Simulation summary

the free ion's multiplets predicts that samarium orthophosphate (SmPO₄) in P6₄22, hexagonal has a free-ion μ_eff of the f ion at room temperature of 1.6 μB.
the free ion's multiplets gives EuPd₂Si₂ in I4/mmm, tetragonal a free-ion μ_eff of the f ion at room temperature of 3.1 μB.
the free ion's multiplets predicts that NaTmTe₂ in R-3m, rhombohedral has a free-ion μ_eff of the f ion at room temperature of 7.6 μB.
the free ion's multiplets predicts that NpNbO₄ in C2/c, monoclinic has a free-ion μ_eff of the f ion at room temperature of 2.9 μB.
the free ion's multiplets gives BaSm₄Si₃O₁₂Se in P6₃, hexagonal a free-ion μ_eff of the f ion at room temperature of 1.6 μB.
the free ion's multiplets predicts that Sm₃ThAs₄ in Cmmm, orthorhombic has a free-ion μ_eff of the f ion at room temperature of 1.6 μB.
the free ion's multiplets predicts that HoSeBr in Pmmn, orthorhombic has a free-ion μ_eff of the f ion at room temperature of 10.5 μB.
the free ion's multiplets gives K2HoF5 in Pnma a free-ion μ_eff of the f ion at room temperature of 10.5 μB.